DFT results

| crystal | symmetry | case | functional | remark | result |
|---|---|---|---|---|---|
| Ag₃Co₃Sn₂ | R-3m, No. 166 | point defect V_Co[0] (11-fold site), pure-element reservoirs, 32-atom supercell | PBE | - | formation energy -0.25 eV |
| InGa3SeS3 | P3m1 | As substituting for Se, 1 in 4 | PBE+D3(BJ) | doubtful: the moment doesn't fit the electron count, so bands are partly filled on this k-mesh | net spin moment of the cell 0.556 μB; largest spin moment on one atom 0.060 μB |
| Ga3Al3As5Sb | P3m1 | neutral As vacancy (site 2 of 5), 36-atom cell | PBEsol | doubtful: the moment doesn't fit the electron count, so bands are partly filled on this k-mesh | calculated gap between filled and empty levels 0.000 eV |
| LISe | Pna2₁, No. 33 | point defect V_In[0], 32-atom host supercell | PBE | - | net spin moment of the cell 1 μB; largest spin moment on one atom 0.182 μB |
| HfSiC₂ | R3m, No. 160 | - | r²SCAN | - | calculated band gap 1.58 eV |
| ordered W₀.₅Mo₀.₅OS | P-6m2, No. 187 | point defect V_Mo[0], pure-element reservoirs, 24-atom supercell | optB86b-vdW | doubtful: it includes the strain energy of another functional's geometry | formation energy 4.49 eV |
| NbMoAl₁₀ | R-3, No. 148 | point defect Ta_Mo, 1/4 substitution | SevenNet-l3i5 (machine-learned potential) | - | substitution energy 0.37 eV |
| NbW₂Mo₂C₅ | P3m1, No. 156 | point defect Mn_W (site 2 of 2), 1/8 substitution | r²SCAN+rVV10 | - | density of states within about 0.4 eV of the Fermi level 0.282 states/eV per atom |
| iron palladium | R-3m, No. 166 | point defect Fe_Pd[0], 32-atom host supercell | PBEsol | - | mean outward shift of the defect site's first shell of neighbours -0.032 Å; largest shift of a host atom 0.044 Å |
| GaAl₅N₆ | P31m, No. 157 | point defect C_N (site 2 of 3), doped with 5.56% carbon | LDA | - | calculated widest gap near the Fermi level 3.003 eV; calculated gap between filled and empty levels 0.026 eV |
| ordered Ga₀.₇₅Al₀.₂₅P₀.₁₂₅As₀.₈₇₅ | P3m1, No. 156 | point defect Sn_Ga (site 6 of 6), 1/18 substitution | r²SCAN | - | calculated widest gap near the Fermi level 0.920 eV; calculated gap between filled and empty levels 0.000 eV |
| Ba₂OS | P3m1, No. 156 | (11-20)-oriented surface, 4.6 Å slab | LDA | doubtful: it includes the strain energy of another functional's geometry | surface energy 0.30 J/m² |
| ZnHgTe2 | R3m | (11-20) surface, 9.0 Å film | PBE | - | electron affinity 4.10 eV |
| ordered In₀.₇₅Ga₀.₂₅As₀.₅Sb₀.₅ | Pm, No. 6 | point defect Sn_Sb (4-fold site), doped with 12.5% tin | PBE+D3(BJ) | - | density of states within about 0.4 eV of the Fermi level 0.391 states/eV per atom |
| CdPTe3 | R-3 | sheet, 1 layer | HSE06@PBE | - | calculated band gap 1.41 eV |
| NaMo₃Se₃ | P6₃/m, No. 176 | (0001)-oriented surface, 11.3 Å slab | PBEsol | - | work function 4.60 eV |